compound & case & functional & remark & σn at ε = 15% [GPa] & σn at ε = 21% [GPa] \\
\hline
Si substituting for Cu at the Σ5 (210)[001] symmetric tilt grain boundary in fcc Cu & one Si atom per 0.14 nm² of boundary, pulled along its normal at 0 K with the lateral lattice held, 30-site bicrystal 3.6 Å across at its narrowest with boundaries 12 Å apart, strain counted from the clean bicrystal's length, tension positive & RPBE & not fully relaxed; a rearranged structure's, as it has already given way in part & 8.8 & 7.2 \\